First-principles data

NbRh3(111) on a TbHg(111) substrate | r²SCAN+rVV10 | separation work: 3.40 J m⁻² | minimum atom–atom distance between film and substrate: 2.75 angstrom | contact potential: 1.43 eV
BaMoO4(001) on a ScF3(100) substrate | r²SCAN+rVV10 | separation work: 1.05 J m⁻² | minimum atom–atom distance between film and substrate: 2.09 angstrom | dipole-induced potential shift at the interface: -1.59 eV
NbO(110) (niobium monoxide structure)/Mo(110) interface | r²SCAN+rVV10 | ideal work of separation (W_sep): 3.68 J m⁻² | work of adhesion W_ad (at most 2γ_metal): 3.68 J m⁻² | Young's contact angle: 85 deg | interfacial spacing d: 1.79 angstrom
Bi2OS2(001) on an AgAuF4(100) substrate | r²SCAN+rVV10 | separation work: 0.57 J m⁻² | minimum atom–atom distance between film and substrate: 2.59 angstrom | dipole-induced potential shift at the interface: -0.99 eV
AlAs(110) on a Bi2GeO5(100) substrate | r²SCAN+rVV10 | separation work: 1.77 J m⁻² | minimum atom–atom distance between film and substrate: 1.77 angstrom | dipole-induced potential shift at the interface: 0.10 eV
TaN-terminated TaN(11−21) (ε-TaN structure)/Ru(0001) interface | r²SCAN+rVV10 | ideal work of separation (W_sep): 3.82 J m⁻² | work of adhesion W_ad (at most 2γ_metal): 3.82 J m⁻² | Young's contact angle: 80 deg | interfacial spacing d: 2.02 angstrom
BeS(111)B on an Y2SiO5(10-1) substrate | r²SCAN+rVV10 | separation work: 1.73 J m⁻² | minimum atom–atom distance between film and substrate: 1.54 angstrom | dipole-induced potential shift at the interface: 2.72 eV
YCu5(10-10) on a CaIn2P2(0001) substrate | r²SCAN+rVV10 (remark: this method failed a lab check: work of separation) | separation work: 2.22 J m⁻²
Ru7B3(10-10) on a Ba4As2O(001) substrate | r²SCAN+rVV10 (remark: this method failed a lab check: work of separation) | separation work: 1.99 J m⁻²
HfB12(100) on a PtAl(100) substrate | r²SCAN+rVV10 | separation work: 2.56 J m⁻² | minimum atom–atom distance between film and substrate: 2.14 angstrom | contact potential: -0.38 eV
Ru(0001) on a NbSi2(0001) substrate | r²SCAN+rVV10 | separation work: 5.53 J m⁻² | minimum atom–atom distance between film and substrate: 2.48 angstrom | contact potential: 0.96 eV
Pm-3m ZrRh3(100) on C2/m Sc2Si2O7(110) | r²SCAN+rVV10 (remark: this method failed a lab check: work of separation) | separation work: 1.52 J m⁻²
C2/m Y2Si2O7(110) on C2/m MgV2O6(001) | r²SCAN+rVV10 | separation work: 1.36 J m⁻² | minimum atom–atom distance between film and substrate: 1.82 angstrom | dipole-induced potential shift at the interface: -0.12 eV
Zn(0001) on a BaSrTi2O6(110) [perovskite (100)] substrate | r²SCAN+rVV10 (remark: this method failed a lab check: work of separation) | separation work: 0.66 J m⁻²
Nb2O5(001) on a hexagonal BN(0001) substrate | r²SCAN+rVV10 | separation work: 0.24 J m⁻² | minimum atom–atom distance between film and substrate: 2.67 angstrom | dipole-induced potential shift at the interface: 0.18 eV
Fm-3m CoSi2(110) on Cmcm NiB(111) | r²SCAN+rVV10 | separation work: 3.45 J m⁻² | minimum atom–atom distance between film and substrate: 1.98 angstrom | contact potential: -0.30 eV